| formula | case | functional | remark | result |
|---|---|---|---|---|
| the aqueous conversion of [Hf(C2H4NO2)(OH)2(H2O)3]⁺ (pentagonal bipyramidal, singlet, ligand bound by 1 amine N and 1 carboxyl O) to [Hf(C2H4NO2)(OH)2(H2O)4]⁺ (dodecahedral, singlet, ligand bound by 1 amine N and 1 carboxyl O) | balanced by liquid water; ligand, in any protonation state: glycinate | ωB97M-V/SMD//B3LYP-D4 with 12 explicit outer waters and a learned potential's vibrations | not checked against measurements; unsure by about 10 kJ/mol | standard Gibbs free energy change at 25 °C 19.0 kJ mol⁻¹ |
| anatase (titanium(IV) oxide) | Y–N complex (YTi–NO), charge -1, spin 1/2, about C2v symmetry, nucleus: O with 3 Ti at 1.92 to 1.99 Å, 2.7 Å from the atom with the most spin, mean of 4 alike | DD-PBE0 on HSE06 geometries | this charge is never the stable one | isotropic hyperfine interaction with the oxygen-17 nucleus -11.9 MHz; uniaxial hyperfine constant b of the oxygen-17 nucleus (A∥ = a + 2b) -6.87 MHz; C<sub>Q</sub>(¹⁷O) -0.92 MHz; atomic spin population (Voronoi partitioning) 0.042 electrons |
| a-In-Ga-O (cation ratio In:Ga = 1:5) | mean spectrum of 8 random O atoms, defect-free quenched configuration #3, spectral broadening 1 eV, measured ZnO peak used as the energy calibration standard | r2SCAN with half a core hole | such values missed their lab check; a learned potential made the glass | O K-edge XANES onset energy at σ = 0.25 Mb 532.67 eV; O K-edge XAS centroid (528–548 eV) 539.20 eV; E<sub>peak</sub> (O K-edge XAS, peak 1 of 2) 535.0 eV; photon energy of O K-edge absorption peak 2 of 2 539.5 eV |
| (0001)-oriented wurtzite Al<sub>0.67</sub>Sc<sub>0.33</sub>N between short-circuited titanium-terminated TiN(111) electrodes | 8 cation planes thick, ordered alloy with zigzag chains of the rarer cation, rock-salt TiN strained to fit the film, abrupt single-domain model, polarized from bottom to top, with one N moved from the film's outermost layer into the electrode at the top interface, one per 55 Å², neutral cell, planes counted from the interface that the polarization points away from | r2SCAN+rVV10 | not checked against measurements; the electrode is strained by up to 5.6% | DOS at the Fermi level in cation layer 7 0.0080 per eV per cation; DOS at the Fermi level in cation layer 8 0.023 per eV per cation |
| N diffusion along the (11-24)[1-100] symmetric tilt grain boundary in hcp Ru | - | RPBE | the same calculation in r2SCAN missed its lab check | activation energy for diffusion along [1-100] (including any defect formation energy) 1.49 eV; activation energy for diffusion along [22-4-3] (including any defect formation energy) 1.18 eV; change in diffusion activation energy from bulk to boundary (direction of lowest activation energy) 0.30 eV; segregation-corrected activation energy difference, Q<sub>gb</sub> + E<sub>seg</sub> − Q<sub>bulk</sub> (easiest direction) -1.36 eV |
| a-In–Ga–Zn–O with cation ratio In:Ga:Zn = 2:1:3 | O atom (neighbours Zn at 1.90 Å (which has 4 O), Zn at 1.92 Å (4 O), Zn at 1.99 Å (4 O), In at 2.19 Å (5 O)), defect-free, melt-quenched sample 7 | LAK ΔSCF on r2SCAN geometries | not checked against measurements; a learned potential made the glass | ΔBE(O 1s) relative to the O mean in the defect-free film 0.20 eV |
| TS(RuCl₄ + HI → RuHCl₄I, gas-phase oxidative addition) | on the triplet potential energy surface | ωB97X-D3(BJ) | spin-contaminated | d(I–H) of the breaking bond 2.51 Å; I–H Mayer BO (bond being broken) 0.06; distance between the Ru and I atoms of the bond being made 3.23 Å; Mayer's bond order for the nascent ruthenium-iodine bond 0.30; distance between the Ru and H atoms of the bond being made 1.56 Å; Mayer's bond order for the nascent ruthenium-hydrogen bond 0.81 |
| Al(CH3CH(CH2)CH3)3 adsorbed on Al/Cu-terminated θ-CuAl2(101) | - | optB88-vdW//rev-vdW-DF2 | the same calculation in rev-vdW-DF2 missed its lab check on binding energies; some starts fell apart, so it may be short-lived | harmonic ΔG<sub>ads</sub> at 200 °C, 10 Pa 0.06 eV; harmonic ΔG<sub>ads</sub> at 300 °C, 10 Pa 0.34 eV; harmonic ΔG<sub>ads</sub> at 400 °C, 10 Pa 0.62 eV |
| 4H-SiC(0001) (top Si atoms each bonded to one H) after replacing 1.0 H/nm² with I | 0.98 nm^2 surface supercell | r2SCAN+rVV10 | from a provisional projection; on the hexagonally stacked one of this polytype's two terraces | average Si-C back-bond ICOHP before surface modification (bonds that stay intact, surface Si that receives 1 added I) -7.02 eV; post-modification mean ICOHP of surviving back bonds to C at surface Si bonded to 1 added I -7.13 eV |
| hydroxylated α-cristobalite SiO<sub>2</sub>(101) (single silanols, 4.9 OH/nm²) | band of the Si-O stretch of OH bonded to Hf and Si (one mode per cell) at the reacting site before the step O-Hf(NEtMe)(OH)2* + H2O → O-Hf(OH)3* + HNEtMe (earlier: Hf(NEtMe)4 binds at O-H and loses NEtMe as HNEtMe, then H2O replaces the grafted group's NEtMe with OH, releasing HNEtMe (twice)), supercell cross-section 1.6 nm² | rev-vdW-DF2 | such values missed their lab check in r2SCAN+rVV10 | harmonic vibrational wavenumber ν̃ 829 1/cm |
| gas-phase oxidative addition Cu(hfac) + CH3CH2I → Cu(C2H5)(hfac)I | hfac: hexafluoroacetylacetonate | PBE0-D3(BJ)//ωB97X-D3(BJ) | the same calculation in ωB97M-V missed its lab check on transition metals' reaction enthalpies; a species has a lower, rearranged form | enthalpy of reaction at 298 K -60.4 kJ mol⁻¹ |
| gaseous Hf((CH3)3CNH)Cl3 | - | ωB97X-D3(BJ) | - | dipole moment μ 3.71 D |